Computed values

## Gd2Zn6Ge3 (P-62m), Li substituting for Zn (8-fold site), 16.7% Li
GGA-PBEsol results
mean density of states in a window of roughly ±0.4 eV centred on E_F: 0.352 states/eV per atom
spin polarisation in the vicinity of the Fermi level: -23.81 %
total spin magnetic moment of the cell: 14.04 μB
highest spin magnetic moment among all atomic sites: 6.788 μB

## Bi4As3 (R-3m), Sb(Bi) defect (3-fold site), 1 out of 16
r²SCAN results
remark: doubtful: the cells may differ in a second way, such as a distortion that only some of them made, so their differences needn't come from the stated change
mean density of states in a window of roughly ±0.4 eV centred on E_F: 0.399 states/eV per atom

## ScHfN2 (P63/mmc)
GGA-PBEsol results
mean density of states in a window of roughly ±0.4 eV centred on E_F: 0.263 states/eV per atom

## NiIrCu12 (P-1)
rev-vdW-DF2 results
mean density of states in a window of roughly ±0.4 eV centred on E_F: 0.537 states/eV per atom